Computed values

BaSr₂O₃ (space group P-3m1) by PBE0 => formation energy -2.7 eV/atom
Zn₅Te₄S (space group Imm2) by r2SCANh => formation energy -0.7 eV/atom
Ti3TaAl2C2 (space group P3m1) by DFT (r2SCAN) => formation energy -0.8 eV/atom
Na3Sr2SbO6 (space group C2/m) by DFT (r2SCAN) => formation energy -2.2 eV/atom
ZrSbSe (space group Immm) by r2SCAN+rVV10 => formation energy -1.1 eV/atom
Sr₁₆Ge₁₅RuO₄₈ (space group Fm-3m) by r2SCANh => formation energy -2.4 eV/atom
Ti₄CrBi₂ (space group I4/mcm), without spin polarization by DFT (r2SCAN) => formation energy -0.2 eV/atom
NaTiO(BO₃) (space group Pnma) by DFT (r2SCAN) => formation energy -2.8 eV/atom
CaZn₂Sb₂ (space group P-3m1) by r2SCAN+rVV10 => formation energy -0.6 eV/atom
Ge₄Te₃Se (space group R3m) by r2SCAN+rVV10 => formation energy -0.1 eV/atom
KAg₁₅Ga₁₆Se₂₄S₈ (space group P1) by hybrid DFT (HSE06) => formation energy -0.6 eV/atom
Li₂In₂SiSe₆ (space group Cc) by DFT (r2SCAN) => formation energy -0.9 eV/atom